DFT results

1. 1L-CF/1L-Bi₂Te₂S: HSE06 with r2SCAN's spin-orbit shift theoretical Eg(CF) 4.91 eV